Simulation summary

Compound	Symmetry	Method	ε_2^inter(0.5 eV)	ε_2^inter(0.75 eV)	ε_2^inter(1 eV)	ε_2^inter(1.25 eV)	ε_2^inter(1.5 eV)	ε_2^inter(2 eV)
Ir5AuZn6	Immm, No. 71	r2SCAN meta-GGA	87	32	20	16	14	18
Ag4Zn	I4/m	r2SCAN meta-GGA	38	7.6	2.9	1.4	0.86	0.59